First-principles data

Tl2ZnSiTe4 in I-42m; r²SCAN; density 6.70 g/cm³; energy above competing phases -7 meV/atom
BeMoN2 in Pnnm; r²SCAN; energy of formation -0.90 eV per atom
La2CuCoO6 in R-3; r2SCAN+U; energy of formation -2.45 eV per atom
LiMnF4 in P2_1/c; r2SCAN+U+rVV10; density 3.56 g/cm³; energy above competing phases -19 meV/atom
Cs2SbBr6 in Fm-3m; r2SCAN+rVV10; net moment 0.00 μB per atom
TiTeI in P6_3mc; r2SCAN+rVV10; theoretical band gap 0.22 eV
Heusler AgAuZn2; GGA-PBE; net moment 0.00 μB per atom
Li2Mg3(CN2)3(N3)2 in C2/m; r2SCAN+rVV10; energy of formation -0.55 eV per atom
RbTaS3 in P6_3mc; HSE; theoretical least direct gap 0.97 eV
KSiB3 in R-3m; r2SCAN+rVV10; energy of formation -0.11 eV per atom
Cs2Hg3Te2Se2 in Iba2; GGA-PBE; net moment 0.00 μB per atom
VO in Cmcm; r²SCAN; density 5.71 g/cm³; cohesive energy 5.98 eV/atom [experiment: VO (cubic, Fm-3m): cohesive energy 6.1555 eV per atom (0 K); VO (rock-salt, Fm-3m): density 5.758 g/cm³ (287 K)]
KBa4Bi3O in I4/mcm; r2SCAN+rVV10; density 6.06 g/cm³; energy above competing phases -40 meV/atom; cohesive energy 3.75 eV/atom
YMn3CoB in P6/mmm; r²SCAN; net moment 1.66 μB per atom
LuAgSe2 in P-3m1; r²SCAN; volume 23.2 Å³ per atom
RuOF2 in Cmc2_1; r2SCAN+rVV10; energy of formation -1.67 eV per atom
Fe2Be3Ga in R-3m; r²SCAN; net moment 0.83 μB per atom
Li5MnO3 in P21/m; GGA-PBE; largest atomic moment 3.33 μB; magnetisation 0.00 T
Fe3PdC in Pm-3m; r²SCAN; largest atomic moment 2.69 μB; magnetisation 1.76 T; size of the spin polarisation at Fermi level 63 %; lead of parallel spins over the best other order 30 meV per magnetic atom
Hg9O8Cl2 in P-1; r2SCAN+D4; density 9.64 g/cm³; energy above competing phases 28 meV/atom
YbBrF in P4/nmm; PBE0; theoretical least direct gap 3.61 eV; density 6.78 g/cm³; energy above competing phases -23 meV/atom
K3As7 in P-3; r2SCAN+rVV10; density 3.17 g/cm³; cohesive energy 2.84 eV/atom
plumboselite (Pb3O2(SeO3)); HSE; theoretical least direct gap 3.28 eV
Sc2W5Be4C9 in R-3m; r²SCAN; energy of formation -0.19 eV per atom
RbCa(OH)3 in R3; optB86b-vdW; density 2.86 g/cm³
Cr2O2(BO3) in C2/c; GGA-PBE; bulk modulus 204 GPa
MnFeBeB in Pmc2_1; r²SCAN; volume 8.8 Å³ per atom
Cs3GdBr2Cl4 in C2/c; GGA-PBE; energy of formation -2.11 eV per atom
Sn(OH)Br in C2/m; r2SCAN+rVV10; energy of formation -1.08 eV per atom
Li3Ni2SbO6 in C2/m; GGA-PBE; net moment 0.00 μB per atom
HgPd(CN)2 in Imm2; DFT-LDA; energy of formation 0.51 eV per atom
PdV4S8 in I-4m2; r²SCAN; largest atomic moment 1.32 μB; magnetisation 0.00 T; size of the spin polarisation at Fermi level 0.0 %; lead of parallel spins over the best other order -17 meV per magnetic atom